## WAlO4 (tungsten aluminum oxide) in C2/m, Na-on-Al substitution (Na(Al)), sublattice concentration 1/6
DSH results
computed widest gap in the density of states around E_F: 3.310 eV
computed highest occupied to lowest unoccupied eigenvalue gap: 3.310 eV

## YSc2GaN4 in R3m
r²SCAN0 results
computed widest gap in the density of states around E_F: 2.192 eV
computed highest occupied to lowest unoccupied eigenvalue gap: 2.192 eV

## BaIrO6Sb in P312, neutral missing O atom (v(O)), 27 atoms/cell
HSE06 results
remark: doubtful
computed widest gap in the density of states around E_F: 0.654 eV

## KNaLi2S2 in P4mm
HSE06 results
computed widest gap in the density of states around E_F: 3.689 eV
computed highest occupied to lowest unoccupied eigenvalue gap: 3.689 eV

## CuNO3 in R-3c, P-on-N substitution (P(N)), sublattice concentration 1/8
PBEsol+D3(BJ) results
computed widest gap in the density of states around E_F: 0.247 eV
computed highest occupied to lowest unoccupied eigenvalue gap: 0.247 eV

## CdGaSbTe in R3m, Al-on-Ga substitution (Al(Ga)), sublattice concentration 1/7
HSE06 results
computed widest gap in the density of states around E_F: 0.733 eV
computed highest occupied to lowest unoccupied eigenvalue gap: 0.733 eV

## AlAsGa6P6 in R3m, neutral missing Ga atom (v(Ga)) (site 4 of 6), 42 atoms/cell
HSE06 results
remark: doubtful
computed widest gap in the density of states around E_F: 0.696 eV

## matlockite-type BaFI in P4/nmm, S substituting for I, 25% S
HSE06 results
computed widest gap in the density of states around E_F: 2.849 eV
computed highest occupied to lowest unoccupied eigenvalue gap: 1.733 eV
net μ_spin per cell: 1 μB
largest atomic spin magnetic moment: 0.813 μB

## AsInS4 in I-4, P-on-As substitution (P(As)), sublattice concentration 1/5
WC results
computed widest gap in the density of states around E_F: 1.907 eV
computed highest occupied to lowest unoccupied eigenvalue gap: 1.907 eV

## B2S4Sr in P2/m
DD-PBE0 results
computed widest gap in the density of states around E_F: 3.857 eV
computed highest occupied to lowest unoccupied eigenvalue gap: 3.857 eV

## K2ThSnSe4 (potassium thorium tin selenide) in P2/m
r²SCANh results
computed widest gap in the density of states around E_F: 1.973 eV
computed highest occupied to lowest unoccupied eigenvalue gap: 1.973 eV

## MgS3Te3Zn5 in P3m1
HSE06 results
computed widest gap in the density of states around E_F: 1.138 eV
computed highest occupied to lowest unoccupied eigenvalue gap: 1.138 eV